| Compound | Space group | System | Theory | Density of states within about 0.4 eV of the Fermi level [states/eV per atom] |
|---|---|---|---|---|
| Au3Ag | I4/mmm, No. 139 | Li_Au (site 1 of 2), 1 of 24 replaced | r²SCAN | 0.265 |